Calculations on orthorhombic SrI2 (strontium diiodide) in #62 with HSE06 yield a calculated lowest direct bandgap of 4.70 eV.
With HSE06, we obtain for tetragonal AcTh2PS4 in #140 a calculated lowest direct bandgap of 0.68 eV and a calculated energy gap including spin-orbit interaction of 0.67 eV.
With r2SCAN+rVV10, we obtain for tetragonal P4N4Br8 in #82 a calculated lowest direct bandgap of 3.52 eV.
With PBE, we obtain for rhombohedral NaGdSe2 in #166 a largest atomic magnetic moment of 6.90 μB, a μ_0M of 0.00 T and an energy by which FM order is favored over the best competing order of -5 meV per magnetic atom.
Calculations on cubic TiW2Al in #225 with PBE yield a ΔE_f of 0.2 eV per atom.
With PBE, we obtain for rhombohedral K4CdP2 in #166 a calculated lowest direct bandgap of 0.91 eV.
With r2SCAN, we obtain for trigonal Mg2ZrBr6 in #156 a ΔE_f of -1.6 eV per atom.
With r2SCAN, we obtain for triclinic TlC4N3 (thallium(I) tricyanomethanide) in #2 an atomic volume of 19 A^3/atom.
Calculations on hexagonal CsLi2Ba2MgF9 in #194 (compare: mixture) with RPBE yield a volume V from the Hammer–Hansen–Nørskov functional (RPBE) of 15.20 A^3/atom and an E_form (GGA-RPBE) of -3.243 eV per atom.
Calculations on orthorhombic Ir4Cu2B3 in #38 with PBE yield a bulk modulus K of 244 GPa.
With HSE06, we obtain for tetragonal CsIrF4 in #127 a calculated bandgap energy of 2.8 eV.
With r2SCAN, we obtain for tetragonal NaTiO2 in #141 an atomic volume of 11 A^3/atom.
With r2SCAN, we obtain for monoclinic Y2MgSiO6 in #14 a mass density of 5.24 g/cm3, an energy above the lowest-energy combination of other phases of 63 meV/atom and an atomisation energy per atom of 6.62 eV per atom.
With r2SCAN, we obtain for monoclinic Gd2O2(SO4) in #15 a mass density of 6.68 g/cm3, an energy above the lowest-energy combination of other phases of -84 meV/atom and an atomisation energy per atom of 6.02 eV per atom.
With r2SCAN, we obtain for tetragonal Mn5PtSn2 in #123 a mass density of 8.80 g/cm3, an energy above the lowest-energy combination of other phases of 20 meV/atom, an atomisation energy per atom of 3.78 eV per atom and a N(E_F) of 0.36 per eV per atom.
With r2SCAN, we obtain for orthorhombic UBC (uranium boron carbide) in #63 a largest atomic magnetic moment of 1.00 μB and an unsigned degree of spin polarisation at E_F of 0.0 %.